formula; system; theory; remark; result
InGaZnO4 in a low-density amorphous state at 4.75 g/cm³; "O atom (bonded to 2 In and 1 Ga; 3.03 Å from the defect) at an O vacancy (charge +2; the missing O was bonded to 2 In and 1 Ga; nearest metals In at 1.9 Å, In at 2.5 Å, Ga at 2.7 Å, Ga at 3.4 Å and In at 3.8 Å)"; DFT (r2SCAN); "such values missed their lab check; a learned potential made the glass"; "C_Q (e²qQ/h) of ¹⁷O 4.95 MHz; EFG tensor asymmetry 0.60"
a-GaZnO (Ga:Zn = 2:1); "O atom (bonded to 2 Ga and 1 Zn; 3.07 Å from the defect) at interstitial H (charge -1; as a hydroxyl; nearest metals Zn at 2.6 Å, Zn at 2.6 Å, Zn at 2.6 Å, Zn at 2.7 Å and Zn at 2.7 Å)"; HSE06 on r2SCAN geometries; "such values missed their lab check; a learned potential made the glass; metals trap two of the electrons, and in HSE06 such forms are almost never as stable as charge +1; includes a lasting rearrangement of the glass"; C_Q (e²qQ/h) of ¹⁷O 5.61 MHz
In-Ga-Zn oxide (amorphous, 3:1:1 metal atomic ratio); O atom (bonded to 3 In and 1 Ga at 1.88 to 2.38 Å), defect-free, quenched sample 1; DFT (r2SCAN); "such values missed their lab check; a learned potential made the glass"; "C_Q (e²qQ/h) of ¹⁷O -2.18 MHz; EFG tensor asymmetry 0.47"
In-Ga-Zn oxide (amorphous, 2:1:1 metal atomic ratio); O atom (bonded to 2 In and 1 Zn at 1.93 to 2.07 Å), defect-free, quenched sample 7; r2SCAN with semicore states; "such values missed their lab check; a learned potential made the glass"; C_Q (e²qQ/h) of ¹⁷O 4.45 MHz
In-Ga-Zn oxide (amorphous, 3:1:2 metal atomic ratio); "O atom (bonded to 1 In, 1 Ga and 2 Zn; 2.99 Å from the defect) at interstitial H (charge +1; as a hydroxyl; nearest metals Zn at 2.3 Å, Ga at 2.4 Å, Zn at 2.7 Å, In at 2.8 Å and Ga at 2.9 Å)"; LAK on r2SCAN geometries; "such values missed their lab check; a learned potential made the glass"; C_Q (e²qQ/h) of ¹⁷O -1.98 MHz
amorphous In2O3; "O atom (bonded to 3 In; 3.11 Å from the defect) at interstitial H (charge +1; as a hydroxyl; nearest metals In at 2.7 Å, In at 2.8 Å, In at 3.1 Å, In at 3.2 Å and In at 3.2 Å)"; LAK on r2SCAN geometries; "such values missed their lab check; a learned potential made the glass; includes a lasting rearrangement of the glass"; C_Q (e²qQ/h) of ¹⁷O 3.97 MHz
a-InGaO (In:Ga = 1:5); "O atom (bonded to 3 Ga; 3.36 Å from the defect) at interstitial H (charge -1; as H on metal; nearest metals Ga at 1.7 Å, In at 2.0 Å, Ga at 3.1 Å, Ga at 3.2 Å and Ga at 3.2 Å)"; DFT (r2SCAN); "such values missed their lab check; a learned potential made the glass; usually not the lowest form at this charge; includes a lasting rearrangement of the glass"; "C_Q (e²qQ/h) of ¹⁷O 4.57 MHz; EFG tensor asymmetry 0.16"
In-Ga-Zn oxide (amorphous, 1:1:4 metal atomic ratio); "O atom (bonded to 1 In, 1 Ga and 2 Zn; 3.96 Å from the defect) at interstitial H (charge -1; as a hydroxyl; nearest metals Zn at 2.4 Å, Zn at 2.4 Å, Ga at 3.1 Å, In at 3.4 Å and Ga at 3.4 Å)"; HSE06 on r2SCAN geometries; "such values missed their lab check; a learned potential made the glass; metals trap two of the electrons, and in HSE06 such forms are almost never as stable as charge +1; the sign means little, as η is near 1"; C_Q (e²qQ/h) of ¹⁷O 1.90 MHz
amorphous In-Ga-Zn oxide (In:Ga:Zn = 1:1:2); "O atom (bonded to 1 In, 1 Ga and 1 Zn; 3.59 Å from the defect) at interstitial H (charge +1; as a hydroxyl; nearest metals Ga at 2.4 Å, Ga at 2.6 Å, In at 2.8 Å, Zn at 3.1 Å and In at 3.3 Å)"; DFT (r2SCAN); "such values missed their lab check; a learned potential made the glass"; "C_Q (e²qQ/h) of ¹⁷O 5.45 MHz; EFG tensor asymmetry 0.24"
In-Ga-Zn oxide (amorphous, 5:1:6 metal atomic ratio); O atom (bonded to 2 In and 1 Ga at 1.84 to 2.16 Å), defect-free, quenched sample 4; DFT (r2SCAN); "such values missed their lab check; a learned potential made the glass"; "C_Q (e²qQ/h) of ¹⁷O 5.04 MHz; EFG tensor asymmetry 0.46"
amorphous In-Ga oxide (In:Ga = 1:1); O atom (bonded to 2 In and 2 Ga at 1.88 to 2.40 Å), defect-free, quenched sample 4; DFT (r2SCAN); "such values missed their lab check; a learned potential made the glass"; "C_Q (e²qQ/h) of ¹⁷O -2.09 MHz; EFG tensor asymmetry 0.26"
a-InZnO (In:Zn = 1:1); "O atom (bonded to 2 In and 2 Zn; 2.63 Å from the defect) at an O vacancy (charge 0; the missing O was bonded to 4 In; nearest metals In at 1.9 Å, In at 2.1 Å, In at 2.2 Å, In at 2.4 Å and Zn at 3.5 Å)"; HSE06 on r2SCAN geometries; "such values missed their lab check; a learned potential made the glass; it may ionize in a larger cell"; C_Q (e²qQ/h) of ¹⁷O -2.74 MHz
In-Ga-Zn oxide (amorphous, 2:2:1 metal atomic ratio); "O atom (bonded to 2 In, 1 Ga and 1 Zn; 3.89 Å from the defect) at interstitial H (charge -1; as H on metal; nearest metals Zn at 1.6 Å, In at 1.9 Å, In at 3.0 Å, Zn at 3.3 Å and Zn at 3.3 Å)"; DFT (r2SCAN); "such values missed their lab check; a learned potential made the glass; usually not the lowest form at this charge; includes a lasting rearrangement of the glass"; "C_Q (e²qQ/h) of ¹⁷O 2.57 MHz; EFG tensor asymmetry 0.52"
Ga2O3 in the amorphous state; "O atom (bonded to 3 Ga; 3.98 Å from the defect) at an O vacancy holding two H (charge 0; as two H on metals; the missing O was bonded to 4 Ga; nearest metals Ga at 1.8 Å, Ga at 2.1 Å, Ga at 2.2 Å, Ga at 2.3 Å and Ga at 3.2 Å)"; LAK on r2SCAN geometries; "such values missed their lab check; a learned potential made the glass"; C_Q (e²qQ/h) of ¹⁷O 5.09 MHz
a-InGaO (In:Ga = 3:1); "O atom (bonded to 3 Ga; 3.58 Å from the defect) at interstitial H (charge -1; as a hydroxyl; nearest metals In at 2.7 Å, In at 2.7 Å, In at 2.7 Å, Ga at 2.8 Å and In at 3.2 Å)"; HSE06 on r2SCAN geometries; "such values missed their lab check; a learned potential made the glass; metals trap two of the electrons, and in HSE06 such forms are almost never as stable as charge +1; includes a lasting rearrangement of the glass"; C_Q (e²qQ/h) of ¹⁷O 7.07 MHz
In-Ga-Zn oxide (amorphous, 1:3:2 metal atomic ratio); "O atom (bonded to 2 Ga and 1 Zn; 3.35 Å from the defect) at interstitial H (charge -1; as a hydroxyl; nearest metals Ga at 2.4 Å, Zn at 2.5 Å, Zn at 2.5 Å, Zn at 2.7 Å and Ga at 2.7 Å)"; HSE06 on r2SCAN geometries; "such values missed their lab check; a learned potential made the glass; metals trap two of the electrons, and in HSE06 such forms are almost never as stable as charge +1; includes a lasting rearrangement of the glass"; C_Q (e²qQ/h) of ¹⁷O 5.47 MHz
In-Ga-Zn oxide (amorphous, 1:2:1 metal atomic ratio); "O atom (neighbours Ga at 1.92 Å (which has 4 O), Zn at 1.99 Å (4 O), Ga at 2.06 Å (3 O), In at 2.39 Å (6 O); 3.6 Å from the defect) at an O vacancy (charge 0; the missing O was bonded to 3 Ga; nearest metals Ga at 1.6 Å, Ga at 1.8 Å, Ga at 2.4 Å, Zn at 2.7 Å and Ga at 3.5 Å)"; DFT (r2SCAN); "such values missed their lab check; a learned potential made the glass"; "C_Q (e²qQ/h) of ¹⁷O -2.66 MHz; EFG tensor asymmetry 0.14"
amorphous Ga-Zn oxide (Ga:Zn = 1:5); O atom (bonded to 1 Ga and 3 Zn at 1.85 to 2.07 Å), defect-free, quenched sample 2; HSE06 on r2SCAN geometries; "such values missed their lab check; a learned potential made the glass"; C_Q (e²qQ/h) of ¹⁷O -3.49 MHz
In-Ga-Zn oxide (amorphous, 4:1:1 metal atomic ratio); "O atom (bonded to 3 In and 1 Ga; 2.52 Å from the defect) at an O vacancy holding one H (charge -1; as H on metal; the missing O was bonded to 4 In; nearest metals In at 1.8 Å, In at 2.0 Å, In at 2.6 Å, In at 2.8 Å and In at 3.4 Å)"; LAK on r2SCAN geometries; "such values missed their lab check; a learned potential made the glass; it may ionize in a larger cell; metals trap two of the electrons, and in HSE06 such forms are almost never as stable as charge +1"; C_Q (e²qQ/h) of ¹⁷O -1.85 MHz
amorphous In-Ga oxide (In:Ga = 2:1); "O atom (bonded to 2 In and 1 Ga; to 3 In and 1 Ga without the defect; 3.95 Å from the defect) at an O vacancy holding one H (charge -1; as H on metal; the missing O was bonded to 2 In and 1 Ga; nearest metals In at 1.4 Å, In at 1.9 Å, Ga at 2.2 Å, In at 3.4 Å and In at 3.4 Å)"; HSE06 on r2SCAN geometries; "such values missed their lab check; a learned potential made the glass; metals trap two of the electrons, and in HSE06 such forms are almost never as stable as charge +1; the sign means little, as η is near 1"; C_Q (e²qQ/h) of ¹⁷O 2.41 MHz
amorphous In-Zn oxide (In:Zn = 1:2); O atom (bonded to 2 In and 2 Zn at 1.98 to 2.36 Å), defect-free, quenched sample 1; LAK on r2SCAN geometries; "such values missed their lab check; a learned potential made the glass"; C_Q (e²qQ/h) of ¹⁷O 1.97 MHz
amorphous Ga-Zn oxide (Ga:Zn = 1:1); "O atom (bonded to 3 Ga; 4.00 Å from the defect) at interstitial H (charge -1; as a hydroxyl; nearest metals Zn at 2.5 Å, Ga at 2.6 Å, Zn at 2.6 Å, Zn at 2.6 Å and Zn at 2.6 Å)"; LAK on r2SCAN geometries; "such values missed their lab check; a learned potential made the glass; it may ionize in a larger cell; metals trap two of the electrons, and in HSE06 such forms are almost never as stable as charge +1; includes a lasting rearrangement of the glass"; C_Q (e²qQ/h) of ¹⁷O 5.42 MHz
In-Ga-Zn oxide (amorphous, 10:1:1 metal atomic ratio); "O atom (bonded to 4 In; 3.05 Å from the defect) at an O vacancy holding one H (charge +1; as H on metal; the missing O was bonded to 3 In; nearest metals In at 2.0 Å, In at 2.3 Å, In at 2.4 Å, In at 3.1 Å and In at 3.6 Å)"; HSE06 on r2SCAN geometries; "such values missed their lab check; a learned potential made the glass"; C_Q (e²qQ/h) of ¹⁷O 1.70 MHz
In-Ga-Zn oxide (amorphous, 3:2:1 metal atomic ratio); "O atom (bonded to 2 In and 1 Ga; 3.26 Å from the defect) at an O vacancy holding one H (charge +1; as H on metal; the missing O was bonded to 3 In and 1 Ga; nearest metals In at 1.9 Å, In at 2.2 Å, In at 2.6 Å, Ga at 2.7 Å and In at 3.8 Å)"; DFT (r2SCAN); "such values missed their lab check; a learned potential made the glass"; "C_Q (e²qQ/h) of ¹⁷O 6.15 MHz; EFG tensor asymmetry 0.63"